First-principles data

compound  space group  theory  optical dielectric constant (real part, 633 nm)  Im(ε) at 633 nm
tetragonal NiAu2Zn  P4mm, no. 99  r2SCAN meta-GGA  -7.3  15
Ta2CuGa3  P63/mmc  r2SCAN meta-GGA  9.7  21
orthorhombic Ba2AuZn5  Cmcm, no. 63  r2SCAN meta-GGA  -13  15
trigonal La2Pd3AuSn2  P3m1, no. 156  r2SCAN meta-GGA  0.83  8.8
YbNiCu4  F-43m  r2SCAN meta-GGA  -15  27
tetragonal HfCu4Zn8  I4/mmm, no. 139  r2SCAN meta-GGA  -12  15
tetragonal Ca2InSi2  P4/mbm, no. 127  r2SCAN meta-GGA  3.4  14
LaYSbO2  I4mm  r2SCAN meta-GGA  1.6  0.57
hexagonal Hf2TaInC2  P63/mmc, no. 194  r2SCAN meta-GGA  3.7  23
Mg5Al2  Ibam  r2SCAN meta-GGA  -33  33
tetragonal La2PdGa7  P-4m2, no. 115  r2SCAN meta-GGA  -7.8  32
orthorhombic RhInGa2  Cmcm, no. 63  r2SCAN meta-GGA  0.07  22
orthorhombic Ca2Rh4IrB4  Fmmm, no. 69  r2SCAN meta-GGA  -0.13  21
L12 VIr3  -  r2SCAN meta-GGA  -0.78  44
monoclinic Sr4Au5Zn2  P2/m, no. 10  r2SCAN meta-GGA  -6.7  10
rhombohedral YAu4In3  R-3m, no. 166  r2SCAN meta-GGA  -12  23
TiNbPt14  P4/mmm  r2SCAN meta-GGA  -16  38
orthorhombic ZrIrAl  Pnma, no. 62  r2SCAN meta-GGA  0.77  19
tetragonal NbAg2Zn3  P4/mmm, no. 123  r2SCAN meta-GGA  -4.7  16
NaYbSe2  R-3m  r2SCAN meta-GGA  3.3  0.88
tetragonal Ag4AlSn  P4/mmm, no. 123  r2SCAN meta-GGA  -20  24
tetragonal Pd7Ge2Bi  I4/mmm, no. 139  r2SCAN meta-GGA  -5.0  20
hexagonal Zr3Rh9Sn3Si2  P-62m, no. 189  r2SCAN meta-GGA  4.3  19
orthorhombic CaPd5Au6  Cmmm, no. 65  r2SCAN meta-GGA  -3.8  15
tetragonal Ti2PdAl  P4/mmm, no. 123  r2SCAN meta-GGA  -2.0  16
monoclinic Sc2Pt2Si  C2/c, no. 15  r2SCAN meta-GGA  -0.79  17
KPt5  P6/mmm  r2SCAN meta-GGA  -11  20
orthorhombic Ba2PtS3  Immm, no. 71  r2SCAN+rVV10  4.4  2.1
orthorhombic Fe2IrSi  Immm, no. 71  r2SCAN meta-GGA  1.3  19
MgNbMn4  F-43m  r2SCAN meta-GGA  -6.3  30
tetragonal Cu3Ag4  I4mm, no. 107  r2SCAN meta-GGA  -13  3.3
hexagonal HfZrAl  P63/mmc, no. 194  r2SCAN meta-GGA  7.1  19